At the r²SCAN level, zinc monoxide [#186] (wurtzite structure, in compression along [10-10], other stresses relaxed) shows a shortest Zn–O bond length at peak stress among bonds present in the unstrained crystal of 1.97 Å and a length of the longest original Zn–O bond at the stress maximum of 1.98 Å.